KCrF3 in I4/mcm; r2SCAN + SOC; anisotropy constant K -0.44 MJ/m³; magnetic anisotropy ΔE -0.20 meV per magnetic atom